First-principles data

DFT (PBEsol) gives the point defect Li_Cu in rhombohedral intermetallic SrNiCuGa in R3m, no. 160 (1 in 8) a density of states within about 0.4 eV of the Fermi level of 0.558 states/eV per atom. r2SCAN-L gives Hg substituting for Au in LaAuGa2Al4 in P4/mmm (25% Hg) a density of states within about 0.4 eV of the Fermi level of 0.269 states/eV per atom. HSE06 hybrid DFT predicts that tetragonal intermetallic YCo4Ga8 in I4/mmm, no. 139 has a density of states within about 0.4 eV of the Fermi level of 0.394 states/eV per atom. r2SCAN meta-GGA predicts that orthorhombic intermetallic NbVW in Imma, no. 74 has a density of states within about 0.4 eV of the Fermi level of 0.503 states/eV per atom. r2SCAN meta-GGA predicts that the point defect V_Ni× (site 2 of 3) in monoclinic MgNi2O4 (magnesium nickel oxide) in C2/m, no. 12 (28-atom cell) (remark: doubtful: the cell isn't fully relaxed) has a density of states within about 0.4 eV of the Fermi level of 0.173 states/eV per atom, a spin polarisation near the Fermi level of 32.00 %, a net spin moment of the cell of 4 μB and a largest spin moment on one atom of 1.632 μB. DFT (PBEsol) predicts that monoclinic Hf3Zr3C2P2 in Cm, no. 8 has a density of states within about 0.4 eV of the Fermi level of 0.410 states/eV per atom and an energy of mixing from Zr3CP and Hf3CP in the Cmcm structure of -0.008 meV/atom. MGGAC gives the point defect Fe_Cr in tetragonal intermetallic CrMnAl in I4mm, no. 107 (1 in 9) a density of states within about 0.4 eV of the Fermi level of 0.669 states/eV per atom. DFT (PBEsol) gives the point defect V_Pd× (site 2 of 4) in tetragonal intermetallic YZr2Pd9 in P4/mmm, no. 123 (24-atom cell) a density of states within about 0.4 eV of the Fermi level of 0.146 states/eV per atom. optB88-vdW gives orthorhombic intermetallic HfFe2Al in Immm, no. 71 a density of states within about 0.4 eV of the Fermi level of 1.065 states/eV per atom, a spin polarisation near the Fermi level of -42.07 % and a largest spin moment on one atom of 0.459 μB. MN12-L predicts that tetragonal TiCoSi (titanium cobalt silicide) in P4/nmm, no. 129 (remark: doubtful: the average over energy may be far from the value at the Fermi level itself, and can even change the other way) has a density of states within about 0.4 eV of the Fermi level of 0.606 states/eV per atom. r2SCAN meta-GGA predicts that the point defect Li_Co in delafossite PdCoO2 (1 in 7) has a density of states within about 0.4 eV of the Fermi level of 0.424 states/eV per atom, a spin polarisation near the Fermi level of -20.10 % and a largest spin moment on one atom of 0.088 μB. HSE06 hybrid DFT gives rhombohedral CrSb3S8 in R-3m, no. 166 a density of states within about 0.4 eV of the Fermi level of 0.246 states/eV per atom, a spin polarisation near the Fermi level of -18.24 % and a largest spin moment on one atom of 2.784 μB. rVV10 predicts that monoclinic VPtSSe3 in Cm, no. 8 has a density of states within about 0.4 eV of the Fermi level of 0.454 states/eV per atom, a spin polarisation near the Fermi level of 53.50 % and a largest spin moment on one atom of 1.042 μB. HSE06 hybrid DFT predicts that the point defect Na_Ga in D019 Fe3Ga in P6_3/mmc, no. 194 (1 in 6) has a density of states within about 0.4 eV of the Fermi level of 0.343 states/eV per atom, a spin polarisation near the Fermi level of -34.14 %, a net spin moment of the cell of 52.45 μB and a largest spin moment on one atom of 3.109 μB. r2SCAN meta-GGA gives monoclinic Ta5C2N3 in Cm, no. 8 a density of states within about 0.4 eV of the Fermi level of 0.450 states/eV per atom. HSE06 hybrid DFT gives Se substituting for F (site 2 of 3) in Ba2F5 in Ibam (1 in 20) (remark: doubtful: the average over energy may be far from the value at the Fermi level itself, and can even change the other way) a density of states within about 0.4 eV of the Fermi level of 0.101 states/eV per atom.